Simulation summary

Q: What does DFT-PBEsol give for the band of the skeletal bend at C bonded to Mo and O (mixed with the skeletal bend at Mo bonded to five C and O; torsion of OH bonded to Si; the 4th highest in wavenumber of 4 such; one mode per cell) at the reacting site after the step Mo(CO)6 → Mo(CO)5* + CO on α-cristobalite SiO2(101) with a single-silanol density of 4.9 nm⁻² (1.6 nm² cell) (remark: such values missed their lab check in r2SCAN+rVV10; the product may have lower forms; less sure, as it couples to atoms that were held)?
A: The harmonic wavenumber is 336 cm-1.